Within r2SCAN, Ag_{i} diffusion in β-Ga2O3 (q = +1) is found to have a [0 1 0] migration barrier of 0.10 eV, an upper bound to the energy barrier for 2D migration in the (2 0 -1) plane of 1.74 eV and an Em (3D, upper bound) of 2.31 eV. Within r2SCAN, Vac_{N} migration in AlN (q = +3) (remark: not checked against measurements) is found to have an Em (shortest jump, 3.07 Å) of 3.07 eV. In migration by the vacancy mechanism in ZnO (wurtzite, on Zn's site, paired with a vacancy of Zn, charge -1) was studied in RPA+ on r2SCAN's orbitals (remark: this method missed its lab check), where its migration barrier in the (0 0 1) plane equals 1.27 eV. In_{i} diffusion in rhombohedral LaAlO3 (q = +1) was studied in r2SCAN (remark: r2SCAN's barrier changed by -0.31 eV from the smaller supercell to the larger, so it may not be converged in the cell's size), where its migration barrier in the (0 0 1) plane equals 1.01 eV and its Em (3D, upper bound) equals 1.04 eV. Si_{i} diffusion in bulk 2H-MoS2 (q = +2) was studied in HSE06, where its migration barrier in the (0 0 1) plane equals 1.29 eV. Within r2SCAN, Cl migration by the vacancy mechanism in Al2O3 (R-3c) (corundum, on O's site, paired with a vacancy of O, charge +3) is found to have an energy barrier for three-dimensional migration of 2.20 eV and an energy of the highest-lying transition state in which the impurity atom moves of 1.13 eV. Al_{i} diffusion in bixbyite Y2O3 (q = +1) was studied in RPA+ on HSE06's orbitals (remark: this method missed its lab check), where its migration barrier in all three dimensions equals 0.83 eV. Be_{i} diffusion in 4H-SiC (q = +2) was studied in r2SCAN (remark: this method missed its lab check), where its migration barrier in the (0 0 1) plane equals 1.93 eV. Within r2SCAN, B migration by the interstitial mechanism in SnO (P4/nmm) (tetragonal, charge +1) (remark: r2SCAN's barrier changed by +0.57 eV from the smaller supercell to the larger, so it may not be converged in the cell's size) is found to have a migration barrier in the (0 0 1) plane of 1.33 eV and an Em (3D, upper bound) of 3.27 eV. Within HSE06, Vac_{Hf}-mediated La_{Hf} diffusion in polar orthorhombic HfO2 (q = -5) (remark: The r2SCAN search in 96 sites also met a path whose top is at only about 2.7 eV; this method missed its lab check) is found to have a migration barrier in the (0 1 0) plane of 3.18 eV. Within CCSD(T) embedded in RPA+, Vac_{Ge} migration in rutile GeO2 (q = -4) (remark: not checked against measurements) is found to have an Em (shortest jump, 2.87 Å) of 2.04 eV. O migration by the interstitial mechanism in CaF2 (Fm-3m) (fluorite-type, charge -2) was studied in r2SCAN (remark: In r2SCAN a form with the displaced host atom further from the guest, or the host further rearranged, lies up to 0.1 eV below the lowest compact form), where its energy barrier for three-dimensional migration equals 1.50 eV. Within RPA+ on r2SCAN's orbitals, Vac_{Th} migration in fluorite-type ThO2 (q = -4) (remark: not checked against measurements) is found to have an Em (shortest jump, 3.96 Å) of 5.77 eV. Within r2SCAN, Vac_{O} migration in rock salt BaO (q = +2) (remark: not checked against measurements) is found to have an Em (shortest jump, 3.92 Å) of 0.90 eV. Vac_{In}-mediated Sc_{In} diffusion in bixbyite In2O3 (q = -3) was studied in HSE06, where its energy barrier for three-dimensional migration equals 2.22 eV and its energy of the highest-lying transition state in which the impurity atom moves equals 2.22 eV. Vac_{O}-mediated Cl_{O} diffusion in hexagonal La2O3 (q = +1) was studied in r2SCAN (remark: If the spin changes on the way, to 2 unpaired electrons, the barrier in r2SCAN could be as low as 2.40 eV; If the spin changes on the way, to 2 unpaired electrons, the barrier in HSE06 could be as low as 2.57 eV), where its migration barrier in the (0 0 1) plane equals 2.62 eV, its energy of the highest-lying transition state in which the impurity atom moves equals 2.04 eV and its Em (3D, upper bound) equals 2.88 eV. Vac_{O} migration in Sr2Nb5O9 (P4/mmm) (path: the easiest) was studied in r2SCAN on a learned potential's paths, where its activation energy for migration equals 0.30 eV. Within r2SCAN, Al_{i} diffusion in monoclinic ZrO2 (q = +3) is found to have a migration barrier in the (1 0 0) plane of 2.29 eV and an Em (3D, upper bound) of 2.70 eV. Within HSE06 on a learned potential's paths, Cu_{i} diffusion in 2H-YCuO2 (P6_3/mmc) (ion charge: 1, path: the easiest) is found to have an activation energy for migration of 0.42 eV. H migration by the interstitial mechanism in Ge (diamond-cubic, charge +1) was studied in RPA+ on HSE06's orbitals (remark: The program warned of gap_may_close), where its migration barrier in all three dimensions equals 0.60 eV. Within HSE06 on a learned potential's paths, Vac_{Ba} migration in BaIn2P2 (P2_1/m) (ion charge: 2, path: the easiest) is found to have an activation energy for migration of 1.17 eV. Within RPA+ on r2SCAN's orbitals, Vac_{C}-mediated Ge_{C} diffusion in diamond-cubic C (q = -2) (remark: r2SCAN's own value at that k-point differs by 0.54 eV from that with the cell's usual sampling, so the defect's levels disperse or its state differs; this method missed its lab check) is found to have a migration barrier in all three dimensions of 8.39 eV. Within r2SCAN, In_{i} diffusion in tetragonal SrTiO3 (q = +3) is found to have an energy barrier for three-dimensional migration of 0.70 eV. Within HSE06, Zn migration by the interstitial mechanism in HfSiO4 (I41/amd) (zircon-type, charge 0) is found to have a [0 0 1] migration barrier of 0.69 eV. Cl_{i} diffusion in ZnTe (q = +1) was studied in HSE06 (remark: The final single points moved r2SCAN's barrier by -0.15 eV, so it depends on the k-points, or on which electronic state a run finds; this method missed its lab check), where its migration barrier in all three dimensions equals 0.56 eV. Within r2SCAN on a learned potential's paths, Vac_{S} migration in SnTa3S6 (P6_3/mcm) (path: the easiest) is found to have an activation energy for migration of 1.96 eV. Within r2SCAN, Vac_{Rh}-mediated Mo_{Rh} diffusion in Rh is found to have an energy barrier for three-dimensional migration of 2.02 eV, an energy of the highest-lying transition state in which the impurity atom moves of 2.02 eV, an Arrhenius activation energy for diffusion of 3.89 eV, a formation energy of a vacancy of 1.81 eV and a solute-vacancy binding energy (positive when binding is favorable) of -0.06 eV. Within RPA+ on r2SCAN's orbitals, Ni_{i} diffusion in anatase TiO2 (q = +2, unpaired electrons: 2) (remark: this method missed its lab check) is found to have a migration barrier in all three dimensions of 0.66 eV. Within HSE06, Ar_{i} diffusion in garnet Y3Al5O12 (q = 0) (remark: In r2SCAN a form with the displaced host atom further from the guest, or the host further rearranged, lies up to 0.5 eV below the lowest compact form) is found to have an energy barrier for three-dimensional migration of 0.45 eV. Al_{i} diffusion in zinc blende BN (q = +3) was studied in r2SCAN, where its energy barrier for three-dimensional migration equals 2.57 eV. Within HSE06 on a learned potential's paths, Vac_{Ga} migration in Ga3O3(PO4) (R3m) (ion charge: 3, path: the easiest) is found to have an activation energy for migration of 0.74 eV. Within HSE06, Cl_{i} diffusion in MgO (q = -1) is found to have an energy barrier for three-dimensional migration of 0.94 eV.